* gas-phase reaction Al(dmap)I2 → AlI2 + dmap, dmap: 1-dimethylamino-2-propoxide: optB88-vdW//PBE0-D3(BJ) (remark: not checked against measurements) reaction enthalpy at 298 K 503.0 kJ mol⁻¹
* Langmuir–Hinshelwood reaction between MoH2* and H* giving MoH* and H2* on Mo/N-terminated beta-Mo2N(001): optB88-vdW//rev-vdW-DF2 (remark: this method puts whole depositions too far uphill) ΔE_rxn (species adsorbed separately) 0.84 eV
* EI fragmentation SbF + e⁻ → F⁺ + Sb + 2e⁻ in the gas phase: r2SCAN-D4//ωB97X-D3(BJ) (remark: not checked against measurements) thermodynamic energy threshold E_thr at 0 K 21.73 eV
* AlTi in #123, atomic site-swapping disorder, long-range order parameter S = 0.90, with 1 fully ordered and 0 fully disordered, static lattice, directionally averaged: PBEsol + Kubo-Greenwood (remark: not checked against measurements) electrical resistivity in the T → 0 limit 78.9 uOhm cm
* interstitial Al in organosilicate glass (SiCOH) with CH2 making up a quarter of the inter-silicon bridges, midgap Fermi level: DD-PBE0 on r2SCAN geometries (remark: not checked against measurements; the glass is a bond-switching model) minimum-energy charge state q 1 e
* CoSi in #198, freestanding [100]-oriented nanowire, 1.08 nm in diameter,, 38 atoms/cell, cell formula Co19Si19, 300 K, I ∥ wire axis: PBEsol on rescaled r2SCAN geometries (remark: not checked against measurements; functionals differ widely on its moments) ballistic conductance Gb 3.32 G₀, ballistic conductance per unit cross-sectional area 0.281 ×10¹⁵ S/m², bulk-normalized ballistic conductance per area 3.72, relative conductivity σ/σ_bulk (constant-τ approximation, same τ for both) 2.80, relative contribution of the majority spin channel to the total ballistic conductance 58 %
* Cl substitutional at the Te site of freestanding single-layer GaTe: r2SCAN+rVV10 + spin-orbit coupling (remark: such values missed their lab check) ε(0/+) − Ev 1.08 eV, donor ionization energy (0/+) 0.63 eV, (+1/0) charge transition level relative to the vacuum level -4.32 eV, acceptor ionization energy (-/0) 1.34 eV, Ec − ε(-/0) 0.37 eV, (0/-1) charge transition level relative to the vacuum level -4.06 eV
* dissociative electron ionisation of isolated TaO(OH)2 (products: TaO(OH), OH⁺, 2 e⁻): PBE0-D3(BJ)//ωB97X-D3(BJ) (remark: not checked against measurements) thermodynamic energy threshold E_thr at 0 K 18.44 eV
* clean (110) facet of Mo, reaction [C4H4N]* + MoO2Cl2 → Cl* + [C4H4N]MoO2Cl* at a full inhibitor layer of pyrrole (bound by pyrrole → C4H4N* + ½ H2; 4.6 per nm²), surface cell area 1.54 nm², p = 10 Pa: transition-state theory on r2SCAN+rVV10 (remark: not checked against measurements; from a constrained structure, not a true saddle; the adsorbed precursor is ionized, so this holds only at about one per cell; with estimated vibrations) log10 of the attempt frequency for reaction from the adsorbed state in s⁻¹ at 400 °C 11.5, log k (base 10, k in s⁻¹) for the surface reaction from the adsorbed state at 400 °C 5.7
* zinc-blende SiC (3C, F-43m) with 3.12% Te substitution on the Si sublattice (1.5×10²¹ dopants/cm³), ordered neutral dopants, r2SCAN lattice parameters of the pristine host, site symmetry -43m, spin-orbit coupling neglected: HSE06 on r2SCAN geometries (remark: this method missed its lab check; another form is close in energy, and other methods may prefer it) Fermi energy EF above the valence-band maximum (VBM) 3.004 eV, optical effective mass of the conduction electrons 0.408 m₀, unscreened plasma energy ħω_p 3.20 eV
* C11b MoSi2(110) homojunction with an interfacial oxygen coverage of 28.2 atoms/nm², stack order bottom → top, close-packed rows ∥: r²SCAN (remark: an idealized interface; a lower structure may exist) net charge per unit area of the O from Bader analysis -46.7 e/nm²
* Al(C2H5)2F* → Al(C2H5)F* + C2H5* on Al-terminated RuAl(100): RPBE//rev-vdW-DF2 activation energy from the adsorbed reactant 0.78 eV, transition-state energy relative to the gas-phase reactant -0.23 eV